Crystal, Symmetry, System, Method, Largest spin moment on one atom [μB]
CrZn, No. 129, spins parallel, LDA, 0.000
Sr3MnN3, Cmcm, -, N12, 1.503